## Cu₂IBr in P-4m2
GGA-PBE results
formation energy referenced to the F-43m phases of CuBr and CuI: 6.660 meV/atom